Simulation summary

* monolayer of AlGaSe3 adopting the α-In2Se3 structure, layer sequence Se–Ga–Se–Al–Se from top to bottom, polar AbBaC arrangement on the lattice of the polar form, which has its tetrahedrally coordinated metal below: r²SCAN (remark: not checked against measurements) energy measured from that of the polar configuration -5.40 meV per 5-atom cell
* monolayer of GaInS3 adopting the α-In2Se3 structure, layer sequence S–In–S–Ga–S from top to bottom, polar AbBaC arrangement on the lattice of the polar form, which has its tetrahedrally coordinated metal below: r2SCAN+rVV10 (remark: not checked against measurements) energy measured from that of the polar configuration 3.18 meV per 5-atom cell
* an α-In2Se3-type monolayer of In2O3, lowest form kept from a search in a 2×1 cell, on the polar form's lattice, space group P-3m1: r2SCAN+rVV10 (remark: not checked against measurements; the polar form has no barrier to reversal; only roughly relaxed, and may have returned to the polar or another known form) energy measured from that of the polar configuration -364.00 meV per 5-atom cell, magnitude of ΔV across it 0.01 V, thickness t between the top and bottom planes of atoms 4.39 Å